We ran LAK on Cd2SSe (space group P3m1) (remark: doubtful: it includes the strain energy of another functional's geometry) and found that its E_form is -0.9 eV atom⁻¹.
We ran LDA on rock-salt ZrN (space group Fm-3m) and found that its E_form is -2.2 eV atom⁻¹. Measurements on it find a formation enthalpy of -87 kcal/mol (298 K).